Computed values

Sr2H3I [P-3m1] by DFT-r2SCAN -> volume 19.9 Å³ per atom
AgRu2(P2O7)2 [P-1] by DFT-r2SCAN -> volume 12.3 Å³ per atom